Calculated properties

According to r²SCAN+rVV10, an erbium-for-molybdenum substitution in 2H-molybdenum ditelluride has a Bader charge of the Er atom (defect charge 0) of 1.53 e, a Bader charge of the Er atom (defect charge -1) of 1.52 e, a Bader charge of the Er atom (defect charge -2) of 1.49 e and a Bader charge of the Er atom (defect charge -3) of 1.47 e.